Calculated properties

1. CdMg2S2Te (#36): r2SCANh calculated direct band gap 3.320 eV
2. Pd2CoTi2Si4 (#164), +1.6% uniaxial deformation along [11-20]: HISS cell volume per atom 15.2 A^3/atom
3. BaSr3La2O6 (C2): DFT-HSE06 calculated band gap Eg 0.00 eV
4. K2GeBr6 (#87): DFT-PBEsol Hill-averaged shear modulus GH 5.04 GPa, Young's modulus (Voigt–Reuss–Hill average) 13.48 GPa, elastic stiffness constant C11 22.69 GPa, elastic stiffness constant C12 5.86 GPa, elastic stiffness constant C13 11.60 GPa
5. MoHf2Ge2 (#127): DFT-PBEsol E_form -0.67 eV per atom
6. Ag6Si (#123): DFT-r2SCAN incompressibility 98 GPa
7. Mn2GeSe4 (#121), -2.4% uniaxial deformation along [001]: DFT-PBEsol highest spin magnetic moment among all atomic sites 3.895 μB, magnetocrystalline anisotropy energy E_MCA (positive favors an easy axis) -0.100 meV/atom, uniaxial magnetocrystalline anisotropy constant Ku (positive for easy axis) -0.667 MJ/m³, orbital part of the moment on the most strongly magnetic element 0.017 μB, strain energy 0.846 meV/atom
8. Pt7ZrCa2P3 (#119): DFT-r2SCAN crystal density 12.06 g cm⁻³, avg. NN distance rNN 2.540 Å, a-axis length 4.059 Å, length of lattice vector c 27.24 Å, average distance from the Zr site to its 12 nearest neighbors 2.861 Å